DFT results

Sn2Ag2Sr [#139]
functional: r²SCAN+rVV10
enthalpy of formation: -0.39 eV atom⁻¹

Sn3CaAs4 [#221]
functional: r²SCAN+rVV10
enthalpy of formation: -0.32 eV atom⁻¹

TlCdAs [#129]
functional: PBE
enthalpy of formation: -0.07 eV atom⁻¹

Li2SrGeS4 [I-42m]
functional: rev-vdW-DF2
enthalpy of formation: -1.33 eV atom⁻¹